Calculated properties

At the r²SCAN + harmonic transition-state theory level, V_O near the SiO₂/Si(001) interface, model 3 (0.9 Å into the Si from interface 1, total charge 0, reaction: Si-Si + H2O → Si-OH + H-Si) (remark: one path at one site in one model; the bonds that change differ from those named; the reactants have a lower arrangement; only H's modes are counted, with one too many at the saddle; no tunnelling; not checked against measurements) shows a forward H/D kinetic isotope effect at 125 °C of 1.7 and a forward H/D kinetic isotope effect at 400 °C of 1.3.